Calculated properties

At the r2SCAN level, an O atom (bonded to 1 In and 2 Ga; 2.26 Å from the defect) at an O vacancy (charge +2; the missing O was bonded to 3 In and 1 Ga; nearest metals In at 2.2 Å, In at 2.3 Å, Ga at 2.3 Å, In at 2.7 Å and In at 3.4 Å) in amorphous InGaZnO4 (cooled at 270 K/ps) (remark: such values missed their lab check; a learned potential made the glass; the structure isn't a minimum in HSE06) shows a ¹⁷O C_Q of 5.77 MHz and a quadrupole asymmetry parameter η of 0.59.